Q: What does PBE give for the (10-10) surface plane of intermetallic Pd3CuSn4 [P-3m1, no. 164] (3.6 Å thin film) (remark: doubtful)?
A: The density of states within about 0.2 eV of the Fermi level is 0.490 states/eV per atom.